When O on N's site next to Si on B's site in h-BN [P63/mmc] (at the measured lattice, charge +1, spin 1/2, about Cs symmetry, nucleus: B with 2 N at 1.40 to 1.43 Å and 1 O at 1.47 Å, 2.68 Å from the atom with the most spin, mean of 2 alike) is calculated with HSE06, the quadrupole coupling eQVzz/h of ¹¹B is -3.39 MHz, the field-gradient asymmetry η is 0.87 and the net spin on the atom (in its Voronoi cell) is 0.005 electrons.